Simulation summary

Ti14V8SiCH3Se42 (R3)
functional: r2SCAN+rVV10
ΔH_f: -1.08 eV/atom